First-principles data

orthorhombic MoAu5 [Cmmm]
functional: PET-OMat-S (machine-learned potential)
remark: not the ground state
E_form: 0.2 eV atom⁻¹